Computed values

Within r²SCAN, the neutral Nᵢ defect in Mg₂Ni₃Si Laves phase (24-atom simulation cell, with respect to the elemental phases) is found to have a defect formation energy of 1.1 eV.

Within r2SCAN+rVV10, the neutral Fe_{Pt} defect in Fe₃Pt (Pm-3n) (Fe-rich limit, 32-atom supercell) is found to have a defect formation energy of 0.1 eV.

Within r2SCAN+rVV10, the neutral Clᵢ defect in ordered Cs₀.₂₅Rb₀.₂₅K₀.₅Cl (P2/m) (32-atom simulation cell, with respect to the elemental phases) (remark: doubtful: it includes the strain energy of another functional's geometry) is found to have a defect formation energy of 0.7 eV.

Within GGA-PBEsol, the neutral S_{C} defect in Y₄CNS₂ (P-3m1) (32-atom simulation cell, with respect to the elemental phases) is found to have a defect formation energy of -3.0 eV.

A neutral Si interstitial in Ge7Si7C2 (Cm) (32-atom cell, from the pure elements) was studied in SevenNet-0 (machine-learned potential), where its defect formation energy equals 1.4 eV.

Within GGA-PBEsol, the neutral Nᵢ defect in CaNiCuSi₂ (I-4m2) (25-atom simulation cell, with respect to the elemental phases) is found to have a defect formation energy of -0.8 eV.

Within rev-vdW-DF2, the neutral V_{Ta} defect in Ta₂WGe₃Si₃ (C2) (27-atom simulation cell, with respect to the elemental phases) (remark: doubtful: it includes the strain energy of another functional's geometry) is found to have a defect formation energy of 2.1 eV.

A neutral Ru-on-Si antisite in Hf2RuSi2 (P4/mbm) (30-atom cell, from the pure elements) was studied in GGA-PBEsol, where its defect formation energy equals 2.5 eV.

Within GGA-PBEsol, the neutral V_{Zr} defect in Hf₃ZrN (Pm-3m) (35-atom simulation cell, with respect to the elemental phases) is found to have a defect formation energy of 2.8 eV.

A neutral As vacancy (site 4 of 5) in B6As5Sb (Pm) (48-atom cell, from the pure elements) was studied in PET-OMat-S (machine-learned potential), where its defect formation energy equals 5.7 eV.

Within optPBE-vdW, the neutral Nᵢ defect in Zr₅N₅O₂ (C2/m) (36-atom simulation cell, with respect to the elemental phases) (remark: doubtful: it includes the strain energy of another functional's geometry) is found to have a defect formation energy of 2.4 eV.

The neutral V_{O} defect (site 1 of 8) in ordered Ba₀.₂₅Sr₀.₇₅ZrO₃ (Pm) (40-atom simulation cell, with respect to the elemental phases) was studied in MACE-MPA-0 (machine-learned potential), where its defect formation energy equals 6.0 eV.